Computed values

With HSE, we obtain for In on Hf's site near the interface of amorphous HfO2 on amorphous InGa3Zn2O8 (1.5 Å into the amorphous HfO2 from interface 1, at a site bonded to 5 O) (remark: one site in one model; the glass itself may hold the carrier; this method missed its lab check) an ε(0/-1) − E_VBM, a-InGa3Zn2O8 of 0.73 eV, a (0/-1) charge transition level below the CBM of amorphous InGa3Zn2O8 of 2.13 eV, an ε(0/-1) − E_VBM, a-HfO2 of 0.18 eV and a (0/-1) charge transition level below the CBM of amorphous HfO2 of 5.37 eV.